{"compound": "amorphous In-Ga-Zn oxide (In:Ga:Zn = 2:1:2)", "system": "In atom (neighbours O at 2.07, 2.14, 2.15, 2.16 and 2.22 Å; nearest metal Ga at 2.93 Å; 5.01 Å from the defect) at an O vacancy (charge +1; the missing O was bonded to 3 In and 1 Zn; nearest metals In at 2.0 Å, Zn at 2.1 Å, In at 2.2 Å, In at 2.6 Å and Zn at 3.6 Å)", "method": "HSE06 on r²SCAN geometries", "remark": "not checked against measurements; a learned potential made the glass; this method's Ga and In couplings were 30 to 70% too small in two measured radicals; the isotropic part lacks core polarization; this form is never the stable one in HSE06", "¹¹⁵In isotropic hyperfine coupling constant [MHz]": 48.5, "¹¹⁵In hyperfine coupling tensor principal component (smallest in magnitude) [MHz]": 47.9, "middle eigenvalue of the In-115 hyperfine matrix (ordered by magnitude) [MHz]": 48.2, "strongest principal hyperfine coupling to the indium-115 nucleus [MHz]": 49.5}
{"compound": "amorphous InGaZnO4 generated with a cooling rate of 270 K/ps", "system": "In atom (neighbours O at 2.09, 2.09, 2.11, 2.18 and 2.24 Å; nearest metal In at 3.10 Å; 7.96 Å from the defect) at an O vacancy holding one H (charge 0; as H on metal; the missing O was bonded to 2 In, 1 Ga and 1 Zn; nearest metals Ga at 1.8 Å, Zn at 1.8 Å, In at 2.3 Å, In at 3.5 Å and In at 3.6 Å)", "method": "LAK on r²SCAN geometries", "remark": "not checked against measurements; a learned potential made the glass; the isotropic part lacks core polarization; this form is never the stable one in HSE06", "¹¹⁵In isotropic hyperfine coupling constant [MHz]": 36.6, "¹¹⁵In hyperfine coupling tensor principal component (smallest in magnitude) [MHz]": 34.3, "middle eigenvalue of the In-115 hyperfine matrix (ordered by magnitude) [MHz]": 34.4, "strongest principal hyperfine coupling to the indium-115 nucleus [MHz]": 41.0}
{"compound": "a-InZnO (In:Zn = 2:1)", "system": "In atom (neighbours O at 2.09, 2.10, 2.17, 2.22, 2.23 and 2.62 Å; nearest metal Zn at 2.97 Å; 5.44 Å from the defect) at an O vacancy (charge +1; the missing O was bonded to 2 In and 2 Zn; nearest metals In at 1.8 Å, Zn at 2.3 Å, Zn at 2.6 Å, In at 2.6 Å and Zn at 3.3 Å)", "method": "r2SCAN", "remark": "not checked against measurements; a learned potential made the glass; it may ionize in a larger cell; this method's Ga and In couplings were 30 to 70% too small in two measured radicals; the isotropic part lacks core polarization; this form is never the stable one in HSE06", "¹¹⁵In isotropic hyperfine coupling constant [MHz]": 69.8, "¹¹⁵In hyperfine coupling tensor principal component (smallest in magnitude) [MHz]": 68.9, "middle eigenvalue of the In-115 hyperfine matrix (ordered by magnitude) [MHz]": 68.9, "strongest principal hyperfine coupling to the indium-115 nucleus [MHz]": 71.6}
{"compound": "amorphous In-Ga-Zn oxide (In:Ga:Zn = 1:1:2)", "system": "In atom (neighbours O at 2.09, 2.14, 2.14, 2.14, 2.27 and 2.59 Å; nearest metal In at 3.03 Å; 3.8 Å from the defect) at an O vacancy (charge +1; the missing O was bonded to 1 In, 1 Ga and 2 Zn; nearest metals Zn at 1.8 Å, Zn at 2.1 Å, In at 2.1 Å, Ga at 2.4 Å and Zn at 3.5 Å)", "method": "r2SCAN", "remark": "not checked against measurements; a learned potential made the glass; it may ionize in a larger cell; this method's Ga and In couplings were 30 to 70% too small in two measured radicals; the isotropic part lacks core polarization; this form is never the stable one in HSE06", "¹¹⁵In isotropic hyperfine coupling constant [MHz]": 106, "¹¹⁵In hyperfine coupling tensor principal component (smallest in magnitude) [MHz]": 105, "middle eigenvalue of the In-115 hyperfine matrix (ordered by magnitude) [MHz]": 106, "strongest principal hyperfine coupling to the indium-115 nucleus [MHz]": 108}
{"compound": "amorphous In-Ga-Zn oxide (In:Ga:Zn = 1:2:1)", "system": "In atom (neighbours O at 2.09, 2.12, 2.16, 2.18, 2.19 and 2.21 Å; nearest metal Ga at 2.92 Å; 3.28 Å from the defect) at interstitial H (charge 0; as H on metal; nearest metals Zn at 1.8 Å, Ga at 2.2 Å, In at 3.2 Å, In at 3.3 Å and Ga at 3.3 Å)", "method": "HSE06 on r²SCAN geometries", "remark": "a learned potential made the glass; the structure isn't a minimum in HSE06; this method's Ga and In couplings were 30 to 70% too small in two measured radicals; the isotropic part lacks core polarization; this form is never the stable one in HSE06", "¹¹⁵In isotropic hyperfine coupling constant [MHz]": -29.8, "¹¹⁵In hyperfine coupling tensor principal component (smallest in magnitude) [MHz]": -28.8, "middle eigenvalue of the In-115 hyperfine matrix (ordered by magnitude) [MHz]": -29.8, "strongest principal hyperfine coupling to the indium-115 nucleus [MHz]": -30.8}
{"compound": "amorphous In-Zn oxide (In:Zn = 1:5)", "system": "In atom (neighbours O at 2.16, 2.16, 2.19, 2.22, 2.24 and 2.31 Å; nearest metal Zn at 3.06 Å; 3.88 Å from the defect) at interstitial H (charge 0; as H on metal; nearest metals Zn at 1.7 Å, Zn at 1.7 Å, In at 2.8 Å, Zn at 3.0 Å and In at 3.0 Å)", "method": "r2SCAN", "remark": "a learned potential made the glass; the structure isn't a minimum in HSE06; this method's Ga and In couplings were 30 to 70% too small in two measured radicals; the isotropic part lacks core polarization; this form is never the stable one in HSE06", "¹¹⁵In isotropic hyperfine coupling constant [MHz]": -44.4, "¹¹⁵In hyperfine coupling tensor principal component (smallest in magnitude) [MHz]": -43.2, "middle eigenvalue of the In-115 hyperfine matrix (ordered by magnitude) [MHz]": -43.7, "strongest principal hyperfine coupling to the indium-115 nucleus [MHz]": -46.3}
{"compound": "amorphous In-Ga-Zn oxide (In:Ga:Zn = 3:2:1)", "system": "In atom (neighbours O at 2.05, 2.06, 2.07 and 2.08 Å; nearest metal Ga at 3.31 Å; 4.29 Å from the defect) at an O vacancy (charge +1; the missing O was bonded to 3 In; nearest metals In at 2.1 Å, In at 2.4 Å, In at 3.2 Å, In at 3.3 Å and Ga at 3.5 Å)", "method": "HSE06 on r²SCAN geometries", "remark": "not checked against measurements; a learned potential made the glass; it may ionize in a larger cell; this method's Ga and In couplings were 30 to 70% too small in two measured radicals; the isotropic part lacks core polarization; this form is never the stable one in HSE06", "¹¹⁵In isotropic hyperfine coupling constant [MHz]": 341, "¹¹⁵In hyperfine coupling tensor principal component (smallest in magnitude) [MHz]": 337, "middle eigenvalue of the In-115 hyperfine matrix (ordered by magnitude) [MHz]": 338, "strongest principal hyperfine coupling to the indium-115 nucleus [MHz]": 347}
{"compound": "amorphous In-Ga-Zn oxide (In:Ga:Zn = 3:1:1)", "system": "In atom (neighbours O at 2.11, 2.13, 2.15 and 2.21 Å; nearest metal Zn at 2.98 Å; 2.12 Å from the defect) at an O vacancy (charge +1; the missing O was bonded to 3 In; nearest metals In at 1.9 Å, In at 2.1 Å, In at 2.7 Å, Zn at 3.2 Å and In at 3.6 Å)", "method": "LAK on r²SCAN geometries", "remark": "not checked against measurements; a learned potential made the glass; the isotropic part lacks core polarization; this form is never the stable one in HSE06", "¹¹⁵In isotropic hyperfine coupling constant [MHz]": 1522, "¹¹⁵In hyperfine coupling tensor principal component (smallest in magnitude) [MHz]": 1443, "middle eigenvalue of the In-115 hyperfine matrix (ordered by magnitude) [MHz]": 1444, "strongest principal hyperfine coupling to the indium-115 nucleus [MHz]": 1678}
{"compound": "amorphous In-Ga-Zn oxide (In:Ga:Zn = 1:3:2)", "system": "In atom (neighbours O at 2.08, 2.09, 2.13, 2.24 and 2.27 Å; nearest metal Ga at 2.99 Å; 2.59 Å from the defect) at an O vacancy (charge +1; the missing O was bonded to 3 In and 1 Ga; nearest metals Ga at 1.8 Å, In at 2.4 Å, In at 2.5 Å, In at 2.6 Å and Zn at 3.0 Å)", "method": "r2SCAN", "remark": "not checked against measurements; a learned potential made the glass; this method's Ga and In couplings were 30 to 70% too small in two measured radicals; the isotropic part lacks core polarization; this form is never the stable one in HSE06", "¹¹⁵In isotropic hyperfine coupling constant [MHz]": 119, "¹¹⁵In hyperfine coupling tensor principal component (smallest in magnitude) [MHz]": 115, "middle eigenvalue of the In-115 hyperfine matrix (ordered by magnitude) [MHz]": 116, "strongest principal hyperfine coupling to the indium-115 nucleus [MHz]": 126}
{"compound": "amorphous InGaZnO_x (In/Ga/Zn molar ratio 3/1/2)", "system": "In atom (neighbours O at 2.10, 2.11, 2.14, 2.19 and 2.33 Å; nearest metal Zn at 2.90 Å; 1.91 Å from the defect) at an O vacancy (charge +1; the missing O was bonded to 2 In, 1 Ga and 1 Zn; nearest metals In at 1.7 Å, In at 1.9 Å, Ga at 2.2 Å, Zn at 3.0 Å and Ga at 3.4 Å)", "method": "LAK on r²SCAN geometries", "remark": "not checked against measurements; a learned potential made the glass; it may ionize in a larger cell; the isotropic part lacks core polarization; this form is never the stable one in HSE06", "¹¹⁵In isotropic hyperfine coupling constant [MHz]": 918, "¹¹⁵In hyperfine coupling tensor principal component (smallest in magnitude) [MHz]": 868, "middle eigenvalue of the In-115 hyperfine matrix (ordered by magnitude) [MHz]": 871, "strongest principal hyperfine coupling to the indium-115 nucleus [MHz]": 1015}
{"compound": "amorphous In-Ga-Zn oxide (In:Ga:Zn = 4:2:3)", "system": "In atom (neighbours O at 2.10, 2.11, 2.18, 2.21 and 2.32 Å; nearest metal In at 3.09 Å; 2.02 Å from the defect) at an O vacancy (charge +1; the missing O was bonded to 2 In and 1 Ga; nearest metals Ga at 1.7 Å, In at 2.0 Å, In at 2.1 Å, In at 3.1 Å and Ga at 3.2 Å)", "method": "LAK on r²SCAN geometries", "remark": "not checked against measurements; a learned potential made the glass; the isotropic part lacks core polarization; this form is never the stable one in HSE06", "¹¹⁵In isotropic hyperfine coupling constant [MHz]": 552, "¹¹⁵In hyperfine coupling tensor principal component (smallest in magnitude) [MHz]": 516, "middle eigenvalue of the In-115 hyperfine matrix (ordered by magnitude) [MHz]": 518, "strongest principal hyperfine coupling to the indium-115 nucleus [MHz]": 621}
{"compound": "amorphous InGaZnO_x (In/Ga/Zn molar ratio 2/3/1)", "system": "In atom (neighbours O at 2.11, 2.12, 2.14, 2.17 and 2.27 Å; nearest metal Ga at 3.04 Å; 2.3 Å from the defect) at an O vacancy (charge +1; the missing O was bonded to 1 In, 2 Ga and 1 Zn; nearest metals Ga at 1.8 Å, Ga at 2.3 Å, In at 2.3 Å, Zn at 2.8 Å and Ga at 3.4 Å)", "method": "HSE06 on r²SCAN geometries", "remark": "not checked against measurements; a learned potential made the glass; this method's Ga and In couplings were 30 to 70% too small in two measured radicals; the isotropic part lacks core polarization; this form is never the stable one in HSE06", "¹¹⁵In isotropic hyperfine coupling constant [MHz]": 714, "¹¹⁵In hyperfine coupling tensor principal component (smallest in magnitude) [MHz]": 675, "middle eigenvalue of the In-115 hyperfine matrix (ordered by magnitude) [MHz]": 677, "strongest principal hyperfine coupling to the indium-115 nucleus [MHz]": 791}
{"compound": "amorphous InGaZnO_x (In/Ga/Zn molar ratio 5/1/6)", "system": "In atom (neighbours O at 2.11, 2.13, 2.14, 2.14 and 2.33 Å; nearest metal Zn at 3.02 Å; 5.2 Å from the defect) at an O vacancy (charge +1; the missing O was bonded to 2 In and 1 Ga; nearest metals Ga at 1.6 Å, In at 2.0 Å, Zn at 3.2 Å, Zn at 3.3 Å and In at 3.3 Å)", "method": "LAK on r²SCAN geometries", "remark": "not checked against measurements; a learned potential made the glass; the isotropic part lacks core polarization; this form is never the stable one in HSE06", "¹¹⁵In isotropic hyperfine coupling constant [MHz]": 17.6, "¹¹⁵In hyperfine coupling tensor principal component (smallest in magnitude) [MHz]": 15.0, "middle eigenvalue of the In-115 hyperfine matrix (ordered by magnitude) [MHz]": 15.4, "strongest principal hyperfine coupling to the indium-115 nucleus [MHz]": 22.4}
{"compound": "amorphous In-Zn oxide (In:Zn = 1:2)", "system": "In atom (neighbours O at 2.18, 2.21, 2.24 and 2.36 Å; H at 2.04 Å; nearest metal Zn at 2.98 Å; 2.04 Å from the defect) with the most spin in its sphere at an O vacancy holding one H (charge 0; as H on metal; the missing O was bonded to 1 In and 2 Zn; nearest metals Zn at 1.8 Å, Zn at 2.0 Å, In at 2.1 Å, In at 3.2 Å and Zn at 3.3 Å)", "method": "LAK on r²SCAN geometries", "remark": "not checked against measurements; a learned potential made the glass; it may ionize in a larger cell; the isotropic part lacks core polarization; this form is never the stable one in HSE06", "¹¹⁵In isotropic hyperfine coupling constant [MHz]": 2312, "¹¹⁵In hyperfine coupling tensor principal component (smallest in magnitude) [MHz]": 2258, "middle eigenvalue of the In-115 hyperfine matrix (ordered by magnitude) [MHz]": 2264, "strongest principal hyperfine coupling to the indium-115 nucleus [MHz]": 2414}
{"compound": "amorphous InGaZnO_x (In/Ga/Zn molar ratio 10/1/1)", "system": "In atom (neighbours O at 2.15, 2.16, 2.17 and 2.17 Å; nearest metal In at 3.24 Å; 1.95 Å from the defect) with the most spin in its sphere at an O vacancy (charge +1; the missing O was bonded to 3 In; nearest metals In at 2.0 Å, In at 2.2 Å, In at 2.3 Å, In at 3.1 Å and In at 3.6 Å)", "method": "r2SCAN", "remark": "not checked against measurements; a learned potential made the glass; it may ionize in a larger cell; this method's Ga and In couplings were 30 to 70% too small in two measured radicals; the isotropic part lacks core polarization; this form is never the stable one in HSE06", "¹¹⁵In isotropic hyperfine coupling constant [MHz]": 2415, "¹¹⁵In hyperfine coupling tensor principal component (smallest in magnitude) [MHz]": 2345, "middle eigenvalue of the In-115 hyperfine matrix (ordered by magnitude) [MHz]": 2352, "strongest principal hyperfine coupling to the indium-115 nucleus [MHz]": 2548}
{"compound": "amorphous InGaZnO_x (In/Ga/Zn molar ratio 4/1/1)", "system": "In atom (neighbours O at 2.05, 2.06, 2.06 and 2.32 Å; H at 2.35 Å; nearest metal Ga at 3.15 Å; 2.35 Å from the defect) at an O vacancy holding one H (charge 0; as H on metal; the missing O was bonded to 3 In and 1 Ga; nearest metals In at 2.1 Å, In at 2.4 Å, Ga at 2.6 Å, In at 3.0 Å and In at 3.0 Å)", "method": "HSE06 on r²SCAN geometries", "remark": "not checked against measurements; a learned potential made the glass; this method's Ga and In couplings were 30 to 70% too small in two measured radicals; the isotropic part lacks core polarization; this form is never the stable one in HSE06", "¹¹⁵In isotropic hyperfine coupling constant [MHz]": 349, "¹¹⁵In hyperfine coupling tensor principal component (smallest in magnitude) [MHz]": 306, "middle eigenvalue of the In-115 hyperfine matrix (ordered by magnitude) [MHz]": 309, "strongest principal hyperfine coupling to the indium-115 nucleus [MHz]": 433}